{"compound": "hexagonal WMo3S8", "space_group": "P-6m2", "system": "+1.12% shear strain between [1-100] and [0001]", "method": "HSE06+D3(BJ)", "calculated smallest direct gap [eV]": 2.112, "strain energy [meV per atom]": 0.194, "τ [GPa]": 0.320}